orthorhombic bismuth chromite / r2SCAN+rVV10 / bulk modulus: 197 GPa
Mg3Pd4Si (space group I4/mmm) / r2SCAN+rVV10 / bulk modulus: 123 GPa
Ti5Rh (space group P4/mmm) / r²SCAN / bulk modulus: 130 GPa
MnSc2O4 (space group Imma) / r²SCAN / bulk modulus: 165 GPa
CuAlP2S6 (space group P21) / r2SCAN+rVV10 / bulk modulus: 38 GPa
BiSc6S3 (space group P21/m) / r²SCAN / bulk modulus: 80 GPa
BaGa2SiSe6 (space group P1) / r2SCAN+rVV10 / bulk modulus: 35 GPa
ordered Sc0.125Al0.875N (space group Cm) / r2SCAN+rVV10 / bulk modulus: 201 GPa
ZrAuGa (space group P-6m2) / r²SCAN / bulk modulus: 138 GPa
stannite copper cadmium germanium sulfide / r²SCAN / bulk modulus: 77 GPa
TbTiP (space group P4/nmm) / r²SCAN / bulk modulus: 107 GPa
ZrPt8 (space group I4/mmm) / r2SCAN+rVV10 / bulk modulus: 267 GPa
BaTiTeO6 (space group P312) / r²SCAN / bulk modulus: 97 GPa
Hf3PdC (space group Cmcm) / r²SCAN / bulk modulus: 166 GPa
CuAl5Se8 (space group F-43m) / r²SCAN / bulk modulus: 77 GPa
BaNiAl4 (space group Cmcm) / r²SCAN / bulk modulus: 60 GPa